First-principles data

* C_ad on free-standing ML 2H-MoS2: r2SCAN+rVV10 (remark: the same atoms are lower as another defect; not checked against measurements) formation energy when neutral (from graphite) 5.43 eV
* in-plane V_Se–V_Se complex in freestanding single-layer 2H-MoSe2: HSE06 (remark: not checked against measurements) E_form of the neutral state, Se-rich limit (μ_Se = bulk Se) 5.65 eV, zero-charge formation energy in Mo-rich growth conditions 3.34 eV, zero-charge formation energy in Se-rich growth conditions 5.65 eV
* Zr_ad on free-standing ML 2H-WS2: rev-vdW-DF2 (remark: the same atoms are lower as another defect; not checked against measurements) charge-neutral formation energy, hcp Zr reference 3.82 eV
* Al substituting for N in free-standing single-layer h-BN: HSE06 (remark: the same atoms are lower as another defect; depends on the cell's size; not checked against measurements) formation energy when neutral (from fcc Al and N2 gas) 9.24 eV
* substrate-free 1L 2H-WSe2 containing an intralayer Al interstitial: HSE06 (remark: the same atoms are lower as another defect; not checked against measurements) uncharged-defect formation energy (μ_Al from bulk fcc Al) 4.45 eV
* Te-substitutional Br in freestanding ML 2H-MoTe2: r2SCAN+rVV10 (remark: not checked against measurements) E_form of the neutral defect relative to elemental solid Br and solid Te 0.64 eV
* N_Se point defect in suspended monolayer InSe: r2SCAN+rVV10 (remark: a lower bound, as the guest's own compounds aren't counted; not checked against measurements) defect formation energy in the neutral charge state, In-rich limit, N2 gas as the N reservoir 1.67 eV, defect formation energy in the neutral charge state, Se-rich limit, N2 gas as the N reservoir 2.86 eV